Simulation summary

Me-amd_ads → CH3NC(CH3)NCH2_ads + H_ads on Al/Ru-terminated RuAl(110), Me-amd: N,N'-dimethylacetamidinate / harmonic transition-state theory on optB88-vdW//rev-vdW-DF2 (remark: the same calculation in rev-vdW-DF2 missed its lab check on barriers) / log10 k_fwd (s⁻¹) at 200 °C: 7.6 / log10 k_fwd (s⁻¹) at 300 °C: 8.4 / log10 k_fwd (s⁻¹) at 400 °C: 9.0 / log10 of the reverse rate coefficient in s⁻¹ per surface site at 300 °C, for unit coverages of the reacting species: 4.5